HSEsol predicts that the (010) surface plane of LaSeO3F (P-1, triclinic) (13.4 Å film) has a calculated Eg of 5.33 eV.